r2SCAN+rVV10 run on AlN(0001) with a full mixed monolayer on the first-layer Al atoms (75% OH, 25% H2O), band of the Al-O stretch of OH bonded to Al (mixed with the motion of the slab's own bonds; 8 modes per cell), 1.0 nm² cell (remark: the slab has an unscreened polarization field; noisy force constants) finished: bond-parallel Cartesian force constant k∥ between the two bonded atoms = 16.3 eV/Å², relative contribution of the named vibration to the band = 74 %